{"formula": "bare RuAl (110) substrate", "case": "surface Ru atom (bonded to 6 Al and 4 Ru, and to W and Cl of the adsorbate; 0.2 Å above the adsorbate-free surface's top heavy atom; one of 2 alike) beside reacted WCl5 (split into Cl3W (on Al and Ru) and 2 × Cl (on Al and Ru)), 1.00 nm⁻² coverage", "xc": "r2SCAN on r2SCAN+rVV10 geometries", "remark": "other products may be lower", "Bader charge of Ru (ground state) [e]": -1.39, "Bader charge of Ru (with the core hole, counting its charge) [e]": -1.32, "range of the initial-state Ru 3d5/2 shifts over the like atoms (highest less lowest) [eV]": 0.12}
{"formula": "Ru(0001)-p(2×2)-O (θ = 1/4, hcp sites)", "case": "surface Ru atom (bonded to H and 9 Ru; 1.2 Å below the adsorbate-free surface's top heavy atom) beside intact adsorbed SiMe4, 0.99 nm⁻² coverage", "xc": "r2SCAN on r2SCAN+rVV10 geometries", "Bader charge of Ru (ground state) [e]": 0.04, "Bader charge of Ru (with the core hole, counting its charge) [e]": -0.24}